Computed values

* an O vacancy near the interface of amorphous Al2O3 on SnO(001), 6.0 Å into the amorphous Al2O3 from interface 1, total charge +1, reaction: H in the O vacancy → the vacancy + H on a nearby anion: r2SCAN+rVV10 (remark: one path at one site in one model; only H's modes are counted; not checked against measurements) ZPE(TS) − ZPE(initial state), H isotope -0.062 eV, zero-point energy correction to the forward activation energy, with deuterium -0.044 eV, ΔZPE of the reverse barrier with hydrogen -0.143 eV, ZPVE correction to the reverse reaction barrier with D -0.101 eV, zero-point energy contribution to ΔE of reaction, with hydrogen 0.081 eV, ZPE correction to the reaction energy (D) 0.057 eV